First-principles data

When Nb3WS8 in Cmmm (at 6 GPa) is calculated with DFT (PBEsol), the volume per atom is 18.5 Å^3/atom.